Simulation summary

* La2AlSi [Pmc21]: r2SCAN net spin moment 0.00 μ_B/atom